| Crystal | System | Functional | Remark | QTAIM charge of the reacting C atom at the transition state [e] | QTAIM charge of the reacting H atom at the transition state [e] |
|---|---|---|---|---|---|
| bare Ru(0001) | reaction [C4H6O2]H* + RuO4 → [C4H6O2]ORuO2(OH)* at a full inhibitor layer of butanoic acid (bound by nPrCOOH → C4H7O2* + ½ H2; 6.3 per nm²), 1.57 nm² cell | r2SCAN+rVV10 | an unconfirmed saddle | -0.07 | 0.47 |